## PbSiS4 (I-4), fixed GeSiS4 cell
r2SCAN results
calculated smallest direct gap: 1.137 eV